Ru3NaP3 [I4/mmm] was studied in r2SCAN+rVV10, where its atomic volume equals 16 A^3/atom.

Within r2SCAN+U, Mn2GeO4 [Cmcm] is found to have an atomic volume of 12 A^3/atom.

MnAlO5P [C2/m] was studied in r2SCAN meta-GGA, where its atomic volume equals 12 A^3/atom.

Within DFT (PBE), Fe2P-type Pt2Ge [P-62m] (no spin) is found to have an atomic volume of 16 A^3/atom.